Simulation summary

RPBE+D3 run on LiNa3C2O6 [Cm, no. 8] (remark: doubtful: it includes the strain energy of another functional's geometry) finished: formation energy referenced to the C2/m phases of Na2CO3 and Li2CO3 = 32.90 meV atom⁻¹
MACE-MPA-0+D3(BJ) (machine-learned potential) run on LiNaCO3 [C2/m, no. 12] (remark: doubtful: the cell and its end members may not have kept one structure) finished: formation energy referenced to the C2/m phases of Na2CO3 and Li2CO3 = 58.48 meV atom⁻¹